{"formula": "orthorhombic PbYCuSe3", "sg": "Cmcm, No. 63", "xc": "r²SCAN shifted to the HSE06 gap", "n_∞": 3.03, "electronic contribution to the dielectric constant": 9.18, "refractive index n (λ = 589 nm)": 3.48, "long-wavelength birefringence": 0.162, "birefringence value (Δn) at λ = 589 nm": 0.269, "lowest photon energy with direct absorption coefficient α_dir ≥ 1 μm⁻¹ [eV]": 2.23}